Simulation summary

When hexagonal diamond (C) is calculated with HSE06, the computed band-gap energy is 4.35 eV. Measurements on C (diamond, Fd-3m) find a band gap of 5.5 eV (300 K).
We ran LDA on Cu2Au3Ge (Cmmm, #65) and found that its formation energy is 0.02 eV/atom.
When Ti3Cu4 (I4/mmm) is calculated with SOGGA, the net magnetic moment μ is 0.05 μB per atom.
When ordered Ba0.5Sr0.5Ga2O4 (P1, #1) (on the lattice of BaSrAl4O8) is calculated with r2SCAN, the average electron effective mass is 0.37 mₑ.